First-principles data

## orthorhombic calcium magnesium silicide (CaMgSi) (Pnma, No. 62), (210) facet
DFT-r2SCAN results
surface energy: 0.94 J/m2

## rhombohedral MgTi4Co5 (R-3m, No. 166)
r2SCAN+rVV10 results
theoretical density: 6.45 g/cm³
energy relative to competing phases: 7 meV per atom
cohesive energy: 4.97 eV atom⁻¹
electronic density of states at the Fermi level N(E_F): 0.37 per eV per atom